Within DFT-PBEsol, CoGe in Pnma is found to have a V/N of 12.7 Å3/atom.

Within GFN1-xTB (tight binding), GeSi2Sn in P-4m2 (2:2 superlattice) is found to have a polycrystalline shear modulus in the Voigt-Reuss-Hill approximation of 29.72 GPa, a Young's modulus (Voigt–Reuss–Hill average) of 78.29 GPa, a Voigt-Reuss-Hill Poisson ratio ν_VRH of 0.317, a calculated Vickers hardness (empirical relation) of 4.487 GPa, an isotropic aggregate VP of 5.205 km s⁻¹ and a vt (polycrystal) of 2.693 km s⁻¹.